Relaxed structures from a DFT study of Ti on Hf's site next to Y on Hf's site in HfO2 (P21/c)

They can include metastable forms, forms that only their symmetry keeps from distorting, and reference structures, such as a clean host or a free molecule. Many lattices were held, and may come from another functional. Learned potentials proposed many of the starting structures, and made any amorphous part.

A supercell with the defect (46 Hf, 96 O, 1 Ti and 1 Y atoms, net moment 1 μB), relaxed in HSE06:
144
Lattice="-4.2489 10.3633 -5.2169 4.2489 10.3633 5.2169 11.0918 -5.1816 -5.2374" pbc="T T T"
Y 7.802 5.325 -8.954
O 6.143 6.536 -7.91
O 6.6 3.772 -7.708
O 6.666 9.032 -7.731
O 8.475 0.885 -7.062
O 3.349 6.044 -7.028
O 8.545 6.051 -6.98
O 8.481 11.239 -7.043
Hf 5.085 4.969 -6.762
Hf 5.084 10.137 -6.762
Hf 7.289 2.365 -6.306
Hf 7.306 7.532 -6.323
Hf 2.184 7.563 -6.298
O 9.011 -1.696 -6.035
O 3.905 3.458 -6.03
O 9.001 3.473 -6.012
O -1.227 8.617 -5.995
O 3.898 8.646 -6.03
O 9.02 8.644 -6.029
O 10.827 -3.902 -5.399
O 10.844 1.247 -5.361
O 5.731 1.254 -5.341
O 0.589 6.44 -5.346
O 5.737 6.433 -5.329
O 10.876 6.447 -5.314
O 0.637 11.611 -5.349
O 5.73 11.615 -5.345
O 10.876 11.587 -5.345
O 6.212 3.926 -5.109
O 1.06 9.057 -5.07
O 6.214 9.1 -5.125
O -2.122 12.143 -4.47
O 8.043 1.706 -4.422
O 2.93 6.901 -4.431
O 8.043 6.902 -4.42
O 2.93 12.094 -4.435
O 8.039 12.07 -4.435
Ti -0.549 7.833 -4.328
Hf 4.646 7.992 -4.15
Hf 4.652 13.169 -4.151
Hf 9.744 13.16 -4.151
Hf 9.785 -2.4 -4.144
Hf 4.64 2.817 -4.144
Hf 9.746 2.806 -4.132
Hf 9.753 7.99 -4.142
Hf -0.457 13.186 -4.148
Hf 6.872 0.207 -3.696
Hf 11.981 0.203 -3.705
Hf 1.74 5.426 -3.702
Hf 6.864 5.4 -3.703
Hf 11.993 5.408 -3.687
Hf 1.746 10.6 -3.736
Hf 6.863 10.572 -3.708
Hf 11.964 10.555 -3.705
Hf 6.872 15.764 -3.699
O 8.592 -0.886 -3.42
O 3.468 4.332 -3.432
O 8.582 4.314 -3.417
O 3.47 9.504 -3.435
O 8.581 9.486 -3.415
O 3.475 14.678 -3.43
O 8.585 14.677 -3.43
O -1.19 9.282 -3.325
O 0.201 6.667 -2.785
O 5.299 1.331 -2.729
O 10.418 1.331 -2.741
O 5.3 6.525 -2.73
O 10.414 6.524 -2.723
O 0.196 11.728 -2.721
O 5.303 11.697 -2.739
O 10.405 11.663 -2.749
O 5.298 16.884 -2.727
O 5.777 -1.331 -2.488
O 5.778 3.85 -2.512
O 10.884 3.85 -2.498
O 0.656 3.889 -2.502
O 5.775 9.031 -2.512
O 10.905 9.034 -2.512
O 0.679 14.234 -2.491
O 5.779 14.207 -2.51
O 0.831 9.199 -2.322
O 2.495 0.846 -1.801
O 7.615 0.866 -1.819
O 2.48 6.046 -1.814
O 7.604 6.053 -1.811
O 12.728 6.062 -1.823
O 2.503 11.248 -1.832
O 7.606 11.232 -1.82
O 2.495 16.413 -1.818
Hf 4.212 15.323 -1.55
Hf 4.217 -0.224 -1.515
Hf -0.918 4.965 -1.527
Hf 4.221 4.972 -1.545
Hf 9.327 4.971 -1.531
Hf 4.21 10.157 -1.548
Hf 9.322 10.151 -1.536
Hf -0.905 15.316 -1.525
Hf -0.886 10.167 -1.416
Hf 1.337 2.385 -1.083
Hf 6.443 2.38 -1.106
Hf 11.544 2.375 -1.1
Hf 1.328 7.516 -1.06
Hf 6.434 7.56 -1.094
Hf 11.551 7.56 -1.086
Hf 1.33 12.747 -1.091
Hf 6.44 12.743 -1.095
Hf 1.279 17.912 -1.127
O 3.06 3.481 -0.839
O 8.161 3.457 -0.822
O 13.233 3.477 -0.816
O 8.148 8.647 -0.807
O 3.02 8.655 -0.809
O 3.046 13.824 -0.815
O 4.862 6.446 -0.123
O 9.982 6.44 -0.118
O 4.872 11.627 -0.132
O 0.2 19.371 0.038
O 0.24 3.925 0.113
O 5.365 3.934 0.094
O 10.458 3.928 0.106
O 5.34 9.114 0.094
O 10.457 9.104 0.106
O 0.238 14.273 0.121
O 5.351 14.304 0.101
O 0.223 9.101 0.16
O 2.068 6.891 0.795
O 7.172 6.907 0.793
O 12.297 6.902 0.784
O 2.085 12.082 0.798
O 7.177 12.085 0.797
O 2.113 17.268 0.781
Hf 3.783 7.997 1.068
Hf 8.891 7.986 1.077
Hf 3.794 13.175 1.073
Hf 6.003 5.397 1.514
Hf 6.008 10.582 1.516
O 2.619 4.324 1.804
O 2.608 9.49 1.813
O 7.716 9.478 1.82
O 2.613 14.692 1.792
O 4.429 6.528 2.487
O 4.458 11.711 2.475
O 4.923 9.031 2.693
Hf 3.352 10.146 3.696
